Calculated properties

Formula; Symmetry; Case; Theory; Remark; Result
Ga2Ni4Pr3; #12; -; DFT-r2SCAN; -; enthalpy of formation -0.47 eV per atom
SiW2 (012); #70; -; DFT-r2SCAN; -; surface formation energy 2.80 J/m²
W5Si3; I4/mcm; -; DFT-r2SCAN; -; "energy of oxygen adsorption with the regularized-restored SCAN (r²SCAN) functional -1.58 eV; energy of carbon adsorption with the regularized-restored SCAN (r²SCAN) functional 0.99 eV; r²SCAN adsorption energy difference ΔE_C* − ΔE_O* 2.57 eV"
Ag3SbSe4; #121; -; r²SCAN+rVV10; -; magnetic moment 0.00 μB/atom
HgGeTe; P3m1; -; r²SCAN+rVV10; -; lowest antisite pair formation energy 0.51 eV
Cd2MgSSe2; #36; Cl_i; r²SCAN+rVV10; with the framework broken; interstitial chlorine binding energy -0.51 eV
LuO9Ta3; #11; -; DFT-HSE06; -; computed direct band gap 5.12 eV
LaOSbSe2; #129; -; rev-vdW-DF2; -; atomic volume 24.1 A^3/atom
Be8Cd7P32PbSn16; #81; -; r²SCANh; -; enthalpy of formation -0.18 eV per atom
Ge2Ni2Pr (103); #139; no spin; DFT-r2SCAN; -; electron work function 3.97 eV
CoDy3O6; #36; -; r²SCAN, with HSE06's ε∞; -; highest Γ-point phonon frequency including LO–TO splitting 705 1/cm
pyrite-type ZnSe2; Pa-3; -; r²SCANh; -; magnetic moment 0.00 μB/atom